{"compound": "tetragonal Ba2ZrSnO6", "space_group": "P4/mmm, tetragonal", "system": "Nb substituting for Zr, 1 out of 4", "method": "MACE-MPA-0 (machine-learned potential)", "substitution energy [eV]": 1.41}
{"compound": "TiZrS3Se", "space_group": "P3m1", "system": "In substituting for Zr, 1 in 4", "method": "PBE", "remark": "doubtful: it includes the strain energy of another functional's geometry", "substitution energy [eV]": 4.54}
{"compound": "AlB5N6", "space_group": "Cm", "system": "C substituting for N (site 2 of 6), 1 in 18", "method": "r2SCAN+rVV10", "remark": "doubtful: it includes the strain energy of another functional's geometry", "substitution energy [eV]": 4.15}
{"compound": "hexagonal Nb2MoN3", "space_group": "P-6m2, hexagonal", "system": "Ta substituting for Nb, 1 out of 8", "method": "PBEsol", "substitution energy [eV]": 0.08}
{"compound": "orthorhombic ordered Si0.5Ge0.5", "space_group": "Pmm2, orthorhombic", "system": "Sb substituting for Ge (site 3 of 4), 1 out of 12", "method": "PET-OMAD-S (machine-learned potential)", "substitution energy [eV]": 0.82}
{"compound": "hexagonal ordered GaTe0.5Se0.5", "space_group": "P-6m2, hexagonal", "system": "Sb substituting for Te, 1 out of 8", "method": "PBE+D3(BJ)", "substitution energy [eV]": 1.17}
{"compound": "trigonal PtPd2", "space_group": "P-3m1, trigonal", "system": "Co substituting for Pt, 1 out of 9", "method": "PBEsol", "substitution energy [eV]": 0.19}
{"compound": "CaCl2-type germanium dioxide", "space_group": "Pnnm, orthorhombic", "system": "N substituting for O, 1-in-16 doping, with -1% equibiaxial strain parallel to (100)", "method": "SCAN", "remark": "doubtful: it includes the strain energy of another functional's geometry", "substitution energy [eV]": 4.34}
{"compound": "TiMo2NbS8", "space_group": "P3m1", "system": "Sb substituting for Mo (site 2 of 2), 1 in 6", "method": "SCAN", "remark": "doubtful: it includes the strain energy of another functional's geometry", "substitution energy [eV]": 4.79}
{"compound": "trigonal CoNi2Al3", "space_group": "P-3m1, trigonal", "system": "Ga substituting for Co, 1 out of 6", "method": "PBEsol", "substitution energy [eV]": 1.36}
{"compound": "C", "space_group": "R-3m", "system": "O substituting for C (site 2 of 2), 1 in 64", "method": "rVV10", "substitution energy [eV]": 2.84}
{"compound": "trigonal Hf2Si3C5", "space_group": "P3m1, trigonal", "system": "B substituting for C (site 5 of 5), 1 out of 15", "method": "PBE", "remark": "doubtful: it includes the strain energy of another functional's geometry", "substitution energy [eV]": 1.42}
{"compound": "beta-HgS", "space_group": "F-43m", "system": "Te substituting for S, 1 in 16", "method": "LAK", "remark": "doubtful: it includes the strain energy of another functional's geometry", "substitution energy [eV]": 0.28}
{"compound": "rhombohedral perovskite cesium germanium bromide", "system": "In substituting for Ge, 1 out of 7", "method": "PBEsol", "substitution energy [eV]": -0.11}
{"compound": "trigonal ordered Ge0.75Sn0.25", "space_group": "P3m1, trigonal", "system": "As substituting for Ge (next to 1 Ge and 3 Sn), 1 out of 27", "method": "PBEsol", "substitution energy [eV]": 0.03}
{"compound": "monoclinic HfSSe", "space_group": "P2/m, monoclinic", "system": "Nb substituting for Hf (next to 4 S and 2 Se), (100) biaxial strain ε = -3% ({0001} in hexagonal indices), substitution fraction 1/8", "method": "SevenNet-0+D3(BJ) (machine-learned potential)", "substitution energy [eV]": 1.91}
{"compound": "monoclinic ordered In0.4Ga0.4Al0.2As", "space_group": "Cm, monoclinic", "system": "Zn substituting for In (site 1 of 2), 1 out of 6", "method": "PBEsol", "substitution energy [eV]": 0.30}
{"compound": "tetragonal PaIr3", "space_group": "P4/mmm, tetragonal", "system": "Ni substituting for Ir (site 2 of 2), 1-in-24 doping, with +2.4% equibiaxial strain parallel to (001)", "method": "PET-OMat-S (machine-learned potential)", "substitution energy [eV]": 0.62}
{"compound": "rhombohedral Ti4CN3", "space_group": "R-3m, rhombohedral", "system": "Cl substituting for C, 1 out of 4", "method": "r²SCAN", "substitution energy [eV]": 2.15}
{"compound": "trigonal Ge7C", "space_group": "P3m1, trigonal", "system": "In substituting for Ge (site 5 of 7), 1 out of 28", "method": "PBEsol", "substitution energy [eV]": 0.97}
{"compound": "monoclinic Zr4CN3", "space_group": "P2/m, monoclinic", "system": "Se substituting for N (site 1 of 3), 1 out of 12", "method": "PBEsol", "substitution energy [eV]": 3.68}
{"compound": "perovskite Sc3AlN", "system": "Sb substituting for Al, 1 out of 7", "method": "SevenNet-l3i5 (machine-learned potential)", "substitution energy [eV]": -1.19}
{"compound": "CuPt-ordered In0.5Al0.5P", "system": "Pb substituting for In, 1 out of 7", "method": "PBE+D3", "remark": "doubtful: it includes the strain energy of another functional's geometry", "substitution energy [eV]": 1.63}
{"compound": "trigonal ordered MoSe1.5Te0.5", "space_group": "P3m1, trigonal", "system": "vanadium substituting for Mo (next to 3 Se and 3 Te), 1 out of 8", "method": "PBE+D3(BJ)", "substitution energy [eV]": 0.12}